Within r²SCAN+U, YWO4 (C2, no. 5) is found to have a nearest neighbours (W–O) of 1.81 Å and a nearest neighbours (Y–O) of 2.25 Å. HfTaN (P4/nmm, no. 129) was studied in r2SCAN, where its nearest neighbours (Ta–N) equals 2.16 Å and its nearest neighbours (Hf–N) equals 2.19 Å. NaSr4B3N6 (Im-3m) was studied in r2SCAN, where its nearest neighbours (B–N) equals 1.34 Å, its nearest neighbours (Na–N) equals 2.43 Å and its nearest neighbours (Sr–N) equals 2.72 Å. MoNiP8 (P-31c, no. 163) was studied in r2SCAN, where its nearest neighbours (P–P) equals 2.22 Å, its nearest neighbours (Ni–P) equals 2.30 Å and its nearest neighbours (Mo–P) equals 2.51 Å. Within r2SCAN, TaNiAs (Pnma, no. 62) is found to have a nearest neighbours (Ni–As) of 2.34 Å and a nearest neighbours (Ta–As) of 2.69 Å. Zr2Fe12P7 (P-6, no. 174) was studied in r2SCAN, where its nearest neighbours (Fe–P) equals 2.16 Å and its nearest neighbours (Zr–P) equals 2.77 Å. Within r2SCAN, RbZn2(BO3)Br2 (R32, no. 155) is found to have a nearest neighbours (B–O) of 1.38 Å, a nearest neighbours (Zn–O) of 1.95 Å, a nearest neighbours (Zn–Br) of 2.40 Å and a nearest neighbours (Rb–Br) of 3.40 Å. Within r2SCAN, Al2GeO4 (Ama2, no. 40) is found to have a nearest neighbours (Al–O) of 1.70 Å and a nearest neighbours (Ge–O) of 1.92 Å. double perovskite Ba2ScNbO6 was studied in r2SCAN, where its nearest neighbours (Nb–O) equals 2.00 Å, its nearest neighbours (Sc–O) equals 2.12 Å and its nearest neighbours (Ba–O) equals 2.91 Å. Within r2SCAN, β-NaGaO2 is found to have a nearest neighbours (Ga–O) of 1.84 Å and a nearest neighbours (Na–O) of 2.28 Å. Within r2SCAN, AlCr5S8 (F-43m, no. 216) is found to have a nearest neighbours (Al–S) of 2.29 Å and a nearest neighbours (Cr–S) of 2.36 Å. Cs2TlBiF6 (Fm-3m) was studied in r2SCAN, where its nearest neighbours (Bi–F) equals 2.25 Å, its nearest neighbours (Tl–F) equals 2.64 Å and its nearest neighbours (Cs–F) equals 3.47 Å.